Computed values

HSE06 hybrid DFT predicts that C at an interstitial site near the interface between (1-100)-oriented 4H-SiC and its SiO2 overlayer (1.0 Å into the amorphous SiO2 from interface 2, bonded to 1 C + 1 O at charge +2, bonded to 1 C + 1 O + 1 Si at charge -2) (remark: one site in one model; one charge is only metastable; includes a wider rearrangement of the stack; the defect moves or rebonds away from this site; not converged with the cell's size; this method missed its lab check; includes rebonding) has a vertical transition level for charge -1 to 0 above the VBM of 4H-SiC of 1.92 eV, a reorganisation energy released in charge state 0 after vertical charge transition from -1 of 2.05 eV and a configuration coordinate displacement ΔQ for the 0/-1 transition of 12.4 amu^½ Å.